At the r2SCAN+rVV10 level, SrPdTeO6 in P312 shows a formation energy of -1.6 eV per atom.
At the r2SCAN level, tetragonal Si₂BAs in #122 shows a formation energy of -0.1 eV per atom.
At the r2SCANh level, Ca2MoO5 in C2 shows a formation energy of -2.8 eV per atom.
At the r2SCAN level, orthorhombic ScTaB₄ in #71 shows a formation energy of -0.9 eV per atom.
According to r2SCAN+U, triclinic Li₂Mn₃(BO₃)₃ in #1 has a formation energy of -2.4 eV per atom.
At the r2SCAN level, orthorhombic CaTi₃O₇ in #62 shows a formation energy of -3.3 eV per atom.
At the HSE06 level, Cs2PdBi2 in Cmcm shows a formation energy of -0.5 eV per atom.
In experiments on NiSi (Pnma), the formation enthalpy is -89.6 kJ/mol (298 K). According to PBEsol, B20 NiSi in #198 has a formation energy of -0.5 eV per atom.